{"compound": "intermetallic CoPt₂", "space_group": "P-3m1", "method": "r²SCAN", "crystallographic density D_x [g/cm^3]": 17.56, "formation energy with respect to competing phases [meV per atom]": 40, "atomization energy per atom [eV atom⁻¹]": 5.48, "total density of states (TDOS) at E_F [per eV per atom]": 0.84}
{"compound": "CoReO₄ (cobalt rhenium oxide)", "space_group": "C2/m", "method": "HSE06", "magnetic moment [μB per atom]": 0.00}
{"compound": "CsRh₈Sb₅ (cesium rhodium antimonide)", "space_group": "P4/mmm", "method": "r²SCAN", "elastic shear modulus [GPa]": 36, "elastic modulus (E) [GPa]": 92}
{"compound": "Tl₃VO₄ (thallium vanadium oxide)", "space_group": "Imm2", "method": "HSEsol", "volume [Å³/atom]": 19.2}
{"compound": "Ti5Ge3", "space_group": "I4/mcm", "method": "PBEsol", "mean energy for a set of vacant lattice sites [eV]": 2.10}
{"compound": "intermetallic MnNi₂CdSn", "space_group": "P3m1", "method": "r²SCAN", "remark": "the magnetic order is undecided", "magnetic moment [μB per atom]": 0.00}
{"compound": "CaTa₂O₆ (calcium tantalum oxide)", "space_group": "Pbcn", "method": "r²SCAN", "self-trapping energy E_ST of a hole [eV]": 0.75, "depth of the hole polaron level [eV]": 2.14}
{"compound": "YHf2N2", "space_group": "R-3m", "method": "r²SCAN", "B_0 [GPa]": 183}
{"compound": "Dy₅Ga₃O₁₂ (dysprosium gallium oxide)", "space_group": "Ia-3d", "method": "HSE06", "remark": "4f levels left out", "calculated minimum direct energy gap [eV]": 4.95}
{"compound": "BiInO3", "space_group": "I4/m", "method": "a learned potential, on slabs that it relaxed and DFT didn't", "area-weighted surface energy of the Wulff shape (MLIP-relaxed slabs, no DFT relaxation) [J m⁻²]": 0.50, "surface area share of the dominant form in the equilibrium morphology (slabs relaxed by ML potential, not DFT) [%]": 43, "flatness of the Wulff construction from slabs optimized with a machine-learned interatomic potential and not with DFT": 1, "elongation of the equilibrium crystal shape from slabs relaxed with a machine-learned potential rather than DFT": 1.08, "Wulff shape sphericity (MLIP-relaxed slabs, no DFT relaxation)": 0.92}
{"compound": "W₂MoGeSi₅", "space_group": "I4mm", "method": "r²SCAN", "volume [Å³/atom]": 13.7}
{"compound": "La₃Sc₂Ga₃O₁₂ garnet", "method": "r²SCAN", "volume [Å³/atom]": 13.3}